1. rhombohedral Ag3NO3Se (#161), Br-on-Se substitution (Br_Se), 1-in-4 replacement: PET-OMat-S (machine-learned potential) substitution energy 4.11 eV
2. tetragonal Rb2NiBr5 (#107), (100) surface plane, thickness t = 7.4 Å: HSE06 net magnetic moment 0.12 μB per atom
3. hexagonal Ba3SnN (#194), (11-20) surface plane, thickness t = 7.6 Å: rev-vdW-DF2 (remark: doubtful: it includes the strain energy of another functional's geometry) surface energy 0.52 J/m²
4. rhombohedral RuNi2Cu2 (#166), (11-20) surface plane, thickness t = 5.1 Å: WC work function 4.33 eV
5. tetragonal Sc8InS4 (#87): GGA-PBEsol formation energy -1.30 eV per atom
6. monoclinic BaPdAsO5 (#15), C-on-As substitution (C_As), 1-in-4 replacement: HSE06 calculated gap between filled and empty levels 1.441 eV, largest spin moment on one atom 0.489 μB
7. orthorhombic CuAsSe (#62): r2SCAN+SOC density of states within about 0.4 eV of the Fermi level 0.128 states/eV per atom
8. Mg2ZnSSe2 (Cmc21): r²SCAN volume 23.9 Å³ per atom
9. orthorhombic Mn3ReAl2 (#38): r²SCAN formation energy -0.06 eV per atom
10. TaPt (P4/nmm), Co substituting for Pt, 1 in 16: PET-OMat-S (machine-learned potential) substitution energy 1.15 eV
11. tetragonal MnNi2 (#141), (001) surface plane, thickness t = 5.4 Å: LDA (remark: doubtful) spin polarisation near the Fermi level 29.73 %
12. rhombohedral RbTlI2 (#160): r²SCAN hole mass (harmonic mean over directions) 1.746 m_e
13. Ga6NP3As2 (Pm): PET-MAD-S 1.6 (machine-learned potential) formation energy -0.38 eV per atom
14. orthorhombic Cd4HgSeTe4 (#44), (100) surface plane, thickness t = 9.1 Å: HSEsol calculated smallest direct gap 1.884 eV
15. orthorhombic VPd2Cu (#69): r²SCAN lattice constant a 5.435 Å, lattice constant b 5.442 Å, lattice constant c 7.452 Å
16. InAlTe3 (P21/c), (010) surface, 12.2 Å film: HSE03 calculated smallest direct gap 1.407 eV